Computed values

compound & symmetry & method & remark & result \\
\hline
Ra5Nb2O9(O2) & Cm & r²SCAN & - & volume 17.2 Å³/atom \\
crystal of GaAs with zinc doping of 10^18.1 per cm³, thermally annealed at 500 °C following 750 °C growth at anion share 0.2 under hydrogen at 10^−2 bar & - & HSE (33% exact exchange) defect energies in mass action & an upper limit & log10 of the compensating charge per cm³ 12 \\